Computed values

With r²SCAN, we obtain for Pt9AgGa2 in P4/mmm, no. 123 an enthalpy of formation of -0.28 eV atom⁻¹.